Relaxed structures from a DFT study of these cases:
- N on C's site with added H near the interface of SiO2 on the polar faces of 4H-SiC
- N on C's site near the interface of SiO2 on the polar faces of 4H-SiC

They can include metastable forms and reference structures, such as a clean host or a free molecule. Learned potentials proposed many of the starting structures, and made any amorphous part.

A periodic cell (C90H9NO63Si120, charge +1, net moment 1 μB), relaxed in HSE06:
283
Lattice="11.0972 0 0 -0.4268 11.089 0 -0.8096 0.6209 25.9901" pbc="T T T"
C 4.061 4.633 0.503
C 4.933 1.632 0.645
C 3.17 7.623 0.625
C 7.965 1.042 0.728
C 0.97 5.297 0.723
C 6.159 6.861 0.698
C 8.277 9.025 0.702
C 10.852 0.107 0.766
C 1.886 2.378 0.758
C 10.013 3.047 0.791
C 7.034 3.888 0.774
C 9.186 6.065 0.805
C 0.182 8.285 0.805
C 5.307 9.813 0.779
C 2.317 10.557 0.757
Si 3.627 2.897 1.224
Si 2.752 5.852 1.163
Si 6.598 2.173 1.339
Si 5.738 5.129 1.284
Si 7.855 7.318 1.346
Si 4.879 8.081 1.323
Si 1.894 8.815 1.335
Si 7.037 10.321 1.262
Si 1.458 0.657 1.373
Si 0.605 3.575 1.38
Si 8.739 4.318 1.384
Si -0.225 6.581 1.436
Si 9.982 9.495 1.375
Si 4.034 11.039 1.35
Si 9.636 1.359 1.492
C 2.752 5.845 3.117
C 6.599 2.149 3.227
C 3.619 2.898 3.152
C 5.731 5.112 3.187
C 7.878 7.316 3.233
C 4.882 8.066 3.208
C 1.902 8.801 3.224
C 7.039 10.307 3.183
C 4.036 11.03 3.231
C 1.468 0.663 3.254
C 9.608 1.381 3.327
C 0.616 3.605 3.258
C 8.738 4.359 3.256
C -0.22 6.569 3.292
C 10.001 9.517 3.26
Si 6.176 0.422 3.834
Si 3.183 1.175 3.83
Si 5.312 3.388 3.816
Si 2.335 4.131 3.796
Si 7.439 5.592 3.846
Si 4.45 6.337 3.812
Si 1.498 7.07 3.844
Si 6.593 8.568 3.826
Si 3.606 9.293 3.838
Si 0.213 1.892 3.913
Si 8.311 2.633 3.863
Si 10.446 4.842 3.886
Si 9.583 7.801 3.885
Si 0.62 10.022 3.872
Si 8.728 10.746 3.891
C 6.176 0.411 5.727
C 3.183 1.169 5.733
C 8.323 2.636 5.738
C 5.317 3.382 5.717
C 2.33 4.139 5.702
C 7.444 5.593 5.745
C 4.456 6.338 5.725
C 1.494 7.072 5.747
C 6.591 8.563 5.733
C 3.604 9.279 5.727
C 0.206 1.894 5.793
C 10.444 4.848 5.772
C 9.586 7.805 5.772
C 0.624 10.027 5.773
C 8.726 10.752 5.778
Si 6.616 2.143 6.298
Si 3.596 2.909 6.31
Si 4.033 10.996 6.311
Si 1.486 0.665 6.393
Si 9.584 1.393 6.376
Si 0.641 3.628 6.371
Si 8.731 4.36 6.365
Si 5.732 5.107 6.35
Si 2.764 5.843 6.373
Si -0.214 6.577 6.367
Si 7.866 7.326 6.358
Si 4.887 8.061 6.36
Si 1.909 8.794 6.38
Si 10.012 9.529 6.394
Si 7.017 10.275 6.384
C 6.633 2.14 8.172
C 3.586 2.915 8.201
C 5.728 5.106 8.248
C -0.209 6.581 8.249
C 7.862 7.332 8.24
C 4.026 10.974 8.201
C 1.487 0.67 8.296
C 9.578 1.39 8.259
C 0.652 3.625 8.26
C 8.732 4.353 8.255
C 2.764 5.837 8.283
C 4.888 8.064 8.268
C 1.913 8.798 8.282
C 10.013 9.537 8.284
C 7.012 10.284 8.289
Si 4.891 1.649 8.506
Si 10.046 3.104 8.848
Si 6.992 3.85 8.83
Si 9.164 6.114 8.824
Si 7.871 0.922 8.906
Si 1.923 2.4 8.915
Si 4.037 4.598 8.909
Si 1.056 5.345 8.91
Si 6.165 6.831 8.888
Si 3.192 7.562 8.915
Si 0.201 8.302 8.899
Si 8.297 9.047 8.902
Si 5.307 9.789 8.911
Si 2.341 10.525 8.906
Si -0.661 11.266 8.908
H 4.863 1.663 10.249
C 10.062 3.088 10.714
C 6.958 3.813 10.7
C 9.158 6.113 10.676
C 7.843 0.936 10.839
C 1.951 2.402 10.844
C 4.047 4.568 10.839
C 1.056 5.339 10.822
C 6.162 6.832 10.791
C 3.198 7.559 10.826
C 0.2 8.301 10.793
C 8.292 9.049 10.801
C 5.295 9.821 10.838
C 2.359 10.549 10.815
C -0.669 11.278 10.805
Si 8.733 4.343 11.101
N 4.878 1.654 11.347
Si 1.473 0.675 11.424
Si 5.771 5.093 11.407
Si -0.256 6.56 11.4
Si 7.883 7.298 11.393
Si 1.904 8.796 11.428
Si 10.014 9.542 11.402
Si 9.587 1.429 11.468
Si 0.613 3.622 11.467
Si 2.763 5.834 11.466
Si 4.897 8.062 11.477
Si 7.02 10.28 11.456
Si 6.659 2.183 11.587
Si 3.563 2.94 11.644
Si 4.009 10.946 11.612
C 8.734 4.325 12.827
C 1.484 0.677 13.28
C 5.819 5.076 13.288
C -0.284 6.532 13.297
C 7.903 7.266 13.286
C 1.881 8.796 13.302
C 10.018 9.556 13.269
C 7.02 10.277 13.343
C 9.586 1.449 13.443
C 0.566 3.624 13.417
C 2.784 5.854 13.37
C 4.918 8.052 13.418
C 6.644 2.18 13.475
C 4.016 10.957 13.487
C 3.571 2.935 13.553
Si 10.198 4.797 13.847
Si 7.646 5.436 13.805
Si 8.382 2.887 13.928
Si 4.554 6.296 13.941
Si 1.419 7.071 13.903
Si 9.597 7.813 13.854
Si 0.616 10.043 13.899
Si 8.734 10.768 13.946
Si 6.182 0.411 14.031
Si 3.151 1.14 14.025
Si 0.227 1.871 14.008
Si 5.359 3.428 14.03
Si 6.666 8.518 13.973
Si 2.225 4.212 14.093
Si 3.549 9.191 14.083
C 8.743 4.425 15.149
H 1.263 7.141 15.35
O 9.538 7.938 15.481
O 0.659 10.212 15.539
O 6.064 0.41 15.634
O 2.937 1.017 15.641
O 5.532 3.655 15.645
O 4.783 6.168 15.567
O 6.992 8.551 15.597
O 8.735 10.5 15.57
O 0.422 1.656 15.662
O 1.939 4.511 15.689
O 3.306 8.912 15.683
Si 8.485 8.991 16.143
H 8.737 4.479 16.233
Si 1.504 0.535 16.253
Si 5.168 4.94 16.565
H 10.404 1.811 17.12
Si 2.365 5.142 17.133
O 2.409 6.754 17.123
Si 6.22 0.739 17.197
Si 3.059 8.241 17.157
O 7.452 1.765 17.339
O 3.848 4.577 17.413
O 6.237 5.313 17.702
O 8.734 8.932 17.707
O 4.885 1.462 17.769
O 4.521 8.18 17.821
O 1.192 11.49 17.847
O 6.061 10.398 17.912
O 10.016 1.564 17.966
O 2.07 9.108 18.091
Si 8.601 2.164 18.405
O 1.479 4.58 18.355
O 8.691 3.786 18.516
O 8.929 6.478 18.727
Si 5.557 9.06 18.68
Si 8.372 7.982 18.961
Si 1.458 10.323 18.971
O 6.762 8.065 19.076
Si 4.541 2.216 19.167
O 2.979 2.602 19.283
Si 5.862 5.043 19.3
O 5.466 3.488 19.43
Si 8.684 5.071 19.505
Si 1.873 3.699 19.675
O 0.046 10.014 19.671
O 8.166 1.462 19.793
H 4.812 5.931 19.788
O 4.824 9.545 20.017
O 0.525 2.989 20.215
O 7.215 5.222 20.167
O 2.487 10.669 20.189
O 4.947 1.159 20.307
O 9.031 8.594 20.284
O 9.788 4.846 20.651
Si 4.037 10.765 20.698
Si 10.075 9.689 20.836
O 2.431 4.65 20.888
Si 8.666 1.166 21.295
Si -0.519 3.594 21.31
O 9.238 10.98 21.327
O 9.528 2.464 21.75
O 1.052 6.698 21.761
O -0.245 9.015 22.085
O 7.341 0.935 22.214
Si 1.65 5.248 22.182
O 4.508 10.679 22.243
O 0.409 4.221 22.501
Si 0.194 7.632 22.765
Si 5.621 11.528 23.076
O 9.972 6.788 23.216
O 2.532 5.508 23.513
O 5.228 1.575 23.846
O 1.145 7.916 24.049
O 8.829 4.46 24.12
O 4.108 3.701 24.228
O 9.764 2.031 24.332
O 5.079 5.991 24.316
O 3.936 8.181 24.275
O 6.678 8.247 24.287
O 2.383 10.114 24.338
O 8.711 10.375 24.346
O 6.165 10.653 24.308
O -0.001 11.244 24.339
O 2.625 1.581 24.371
Si 9.59 5.875 24.483
Si 3.68 5.177 24.605
Si 4.075 2.206 24.751
Si 5.321 7.514 24.82
Si 2.441 8.561 24.765
Si 7.317 9.671 24.837
Si 1.499 11.319 24.903
Si 9.633 11.625 24.893
Si 8.798 3.119 25.056
O 7.451 2.138 25.345
O -0.1 5.663 25.304
O 8.556 6.766 25.366
H 0.992 3.008 25.654
H 6.255 4.5 25.67
H -0.652 8.858 25.701
H 4.468 10.443 25.676

A periodic cell (C90H9NO63Si120), relaxed in HSE06:
283
Lattice="11.0972 0 0 -0.4268 11.089 0 -0.8096 0.6209 25.9901" pbc="T T T"
C 4.057 4.631 0.518
C 3.165 7.622 0.641
C 7.962 1.045 0.745
C 4.933 1.631 0.661
C 0.968 5.298 0.736
C 6.152 6.861 0.716
C 8.271 9.03 0.714
C 10.849 0.111 0.782
C 1.885 2.379 0.775
C 10.013 3.05 0.806
C 7.03 3.889 0.792
C 9.182 6.066 0.816
C 0.181 8.288 0.818
C 5.303 9.815 0.795
C 2.316 10.558 0.774
Si 3.626 2.895 1.246
Si 2.75 5.849 1.184
Si 5.733 5.127 1.306
Si 4.873 8.084 1.345
Si 7.032 10.325 1.283
Si 1.458 0.659 1.395
Si 6.595 2.174 1.363
Si 0.606 3.577 1.399
Si 8.735 4.318 1.402
Si -0.228 6.582 1.448
Si 7.851 7.32 1.359
Si 1.893 8.816 1.357
Si 9.979 9.497 1.389
Si 4.032 11.041 1.374
Si 9.632 1.363 1.511
C 2.749 5.839 3.135
C 6.592 2.149 3.248
C 3.619 2.895 3.172
C 5.725 5.109 3.205
C 7.873 7.317 3.241
C 4.874 8.07 3.227
C 1.904 8.802 3.244
C 7.032 10.31 3.201
C 1.467 0.664 3.272
C 9.6 1.385 3.344
C 0.618 3.606 3.275
C 8.733 4.355 3.272
C -0.223 6.569 3.299
C 9.997 9.518 3.269
C 4.033 11.033 3.252
Si 2.341 4.122 3.831
Si 4.445 6.339 3.832
Si 6.589 8.569 3.842
Si 6.169 0.426 3.868
Si 3.183 1.176 3.864
Si 0.209 1.892 3.928
Si 8.297 2.631 3.896
Si 5.307 3.385 3.85
Si 10.443 4.842 3.898
Si 7.434 5.592 3.861
Si 1.496 7.067 3.859
Si 9.579 7.801 3.895
Si 3.605 9.305 3.875
Si 0.616 10.022 3.888
Si 8.723 10.747 3.907
C 5.311 3.378 5.75
C 2.344 4.12 5.742
C 4.45 6.342 5.735
C 6.587 8.563 5.74
C 6.168 0.414 5.759
C 3.182 1.169 5.766
C 0.199 1.893 5.799
C 8.296 2.63 5.774
C 10.441 4.847 5.773
C 7.438 5.593 5.751
C 1.493 7.067 5.752
C 9.582 7.803 5.775
C 3.605 9.303 5.769
C 0.618 10.024 5.779
C 8.721 10.75 5.785
Si 1.477 0.663 6.406
Si 9.578 1.391 6.387
Si 6.587 2.136 6.372
Si 3.613 2.886 6.392
Si 0.637 3.626 6.381
Si 8.726 4.36 6.374
Si 5.725 5.11 6.366
Si 2.762 5.839 6.391
Si -0.218 6.575 6.374
Si 7.861 7.325 6.366
Si 4.882 8.066 6.379
Si 1.904 8.792 6.393
Si 10.007 9.527 6.404
Si 7.012 10.273 6.4
Si 4.035 11.026 6.395
C 8.73 4.357 8.249
C 5.72 5.111 8.247
C -0.213 6.579 8.248
C 7.856 7.331 8.239
C 1.474 0.665 8.29
C 9.576 1.388 8.256
C 6.587 2.127 8.258
C 3.617 2.873 8.3
C 0.642 3.627 8.252
C 2.76 5.833 8.288
C 4.883 8.067 8.272
C 1.906 8.79 8.277
C 10.007 9.531 8.285
C 7.009 10.277 8.29
C 4.034 11.027 8.301
Si 10.039 3.103 8.848
Si 6.992 3.865 8.829
Si 9.16 6.116 8.825
Si 7.879 0.911 8.911
Si 4.902 1.653 8.908
Si 1.898 2.398 8.921
Si 4.032 4.598 8.938
Si 1.05 5.342 8.915
Si 6.158 6.832 8.894
Si 3.186 7.559 8.923
Si 0.195 8.298 8.904
Si 8.291 9.043 8.907
Si 5.304 9.786 8.939
Si 2.323 10.515 8.914
Si -0.669 11.261 8.912
C 10.044 3.09 10.706
C 6.971 3.847 10.677
C 9.155 6.12 10.67
C 7.867 0.921 10.818
N 4.969 1.665 10.78
C 1.878 2.412 10.801
C 4.035 4.544 10.839
C 1.046 5.339 10.82
C 6.151 6.833 10.787
C 3.191 7.548 10.824
C 0.188 8.292 10.792
C 8.282 9.043 10.798
C 5.277 9.825 10.838
C 2.314 10.509 10.784
C -0.681 11.269 10.797
Si 8.728 4.354 11.086
Si 1.469 0.674 11.412
Si 6.628 2.173 11.428
Si 5.752 5.087 11.393
Si -0.262 6.558 11.399
Si 7.871 7.296 11.389
Si 1.895 8.787 11.42
Si 10.005 9.539 11.396
Si 7.002 10.277 11.443
Si 9.584 1.422 11.454
Si 0.596 3.621 11.455
Si 2.767 5.812 11.46
Si 4.888 8.076 11.469
Si 3.953 11.058 11.528
Si 3.563 2.793 11.56
H 3.332 1.224 12.077
C 8.731 4.334 12.807
C 1.444 0.667 13.268
C 6.587 2.168 13.344
C 5.816 5.079 13.266
C -0.291 6.524 13.297
C 7.896 7.262 13.281
C 1.877 8.795 13.293
C 10.01 9.548 13.262
C 7.021 10.274 13.327
C 9.569 1.449 13.425
C 0.559 3.62 13.408
C 2.777 5.858 13.36
C 4.917 8.045 13.406
C 4.044 10.948 13.442
C 3.582 2.958 13.516
Si 10.187 4.782 13.84
Si 7.631 5.432 13.786
Si 9.59 7.807 13.843
Si 3.159 1.144 13.919
Si 8.342 2.874 13.856
Si 4.55 6.291 13.92
Si 1.417 7.071 13.894
Si 0.609 10.041 13.886
Si 8.727 10.767 13.926
Si 6.172 0.415 13.973
Si 0.214 1.866 13.996
Si 5.341 3.423 13.971
Si 6.661 8.52 13.959
Si 3.56 9.201 14.044
Si 2.238 4.205 14.057
C 8.703 4.394 15.122
H 1.259 7.142 15.342
O 4.789 6.151 15.547
O 9.533 7.935 15.473
O 0.661 10.203 15.53
O 6.101 0.478 15.586
O 2.943 1.016 15.566
O 5.558 3.63 15.596
O 6.989 8.559 15.589
O 8.734 10.507 15.555
O 0.416 1.65 15.655
O 1.951 4.501 15.666
O 3.321 8.924 15.658
Si 8.486 8.999 16.122
Si 1.531 0.538 16.206
H 8.681 4.426 16.207
Si 5.186 4.907 16.518
H 10.404 1.763 17.096
Si 2.392 5.133 17.098
O 2.446 6.746 17.101
Si 3.072 8.243 17.121
Si 6.224 0.767 17.154
O 7.454 1.788 17.347
O 3.869 4.547 17.381
O 4.886 1.478 17.742
O 6.255 5.286 17.66
O 8.751 8.947 17.688
O 4.529 8.195 17.803
O 1.226 11.491 17.809
O 6.057 10.418 17.865
O 10.024 1.559 17.959
O 2.073 9.092 18.07
O 1.509 4.594 18.34
Si 8.615 2.168 18.398
O 8.718 3.79 18.521
Si 5.572 9.08 18.643
O 8.944 6.489 18.721
Si 8.386 7.997 18.937
Si 1.476 10.325 18.933
O 6.777 8.084 19.044
Si 4.546 2.226 19.142
O 2.984 2.606 19.285
Si 5.867 5.048 19.255
O 5.467 3.498 19.422
Si 8.689 5.082 19.496
Si 1.883 3.714 19.66
H 4.818 5.947 19.725
O 0.07 10.032 19.662
O 8.183 1.47 19.793
O 4.865 9.564 19.997
O 7.211 5.237 20.136
O 0.525 3.017 20.199
O 2.513 10.667 20.153
O 4.963 1.17 20.282
O 9.045 8.61 20.262
O 9.777 4.86 20.662
Si 4.058 10.775 20.668
Si 10.093 9.698 20.819
O 2.437 4.657 20.886
Si 8.679 1.171 21.292
Si -0.517 3.607 21.302
O 9.253 10.984 21.324
O 9.544 2.467 21.751
O 1.058 6.699 21.769
O -0.239 9.013 22.073
O 7.353 0.941 22.215
Si 1.657 5.248 22.183
O 4.516 10.693 22.222
O 0.414 4.224 22.497
Si 0.196 7.636 22.767
Si 5.625 11.533 23.068
O 9.975 6.791 23.226
O 2.535 5.501 23.519
O 5.227 1.572 23.85
O 8.834 4.461 24.132
O 1.144 7.922 24.054
O 4.114 3.699 24.245
O 9.758 2.032 24.345
O 5.075 5.993 24.331
O 3.932 8.183 24.29
O 6.673 8.247 24.307
O 6.163 10.651 24.299
O 2.628 1.58 24.387
O 2.38 10.116 24.356
O 8.709 10.378 24.362
O -0.002 11.248 24.357
Si 9.593 5.877 24.494
Si 3.678 5.174 24.621
Si 4.08 2.203 24.766
Si 5.314 7.515 24.84
Si 2.437 8.562 24.781
Si 7.311 9.676 24.85
Si 1.498 11.322 24.923
Si 9.631 11.628 24.91
Si 8.797 3.121 25.073
O -0.097 5.667 25.315
O 7.447 2.143 25.36
O 8.555 6.763 25.376
H 0.994 3.008 25.671
H 6.251 4.497 25.688
H -0.647 8.864 25.714
H 4.464 10.447 25.692
